Calculated properties

α-cristobalite SiO2(101) surface with 4.9 single silanol groups per nm², band of the Si-O stretch of OH bonded to Hf and Si (one mode per cell) at the reacting site after the step Hf-O-H* + SiH3(NiPr2) → Hf-O-SiH3* + HNiPr2 (earlier: HfCl4 binds at O-H and loses Cl as HCl, then H2O replaces the grafted group's Cl with OH, releasing HCl (three times)), 1.6 nm² cell
functional: DFT (PBEsol)
remark: not checked against measurements; the product may have lower forms; rough, from few k-points
per-cell infrared absorption intensity summed over x and y in the surface plane: 260 km/mol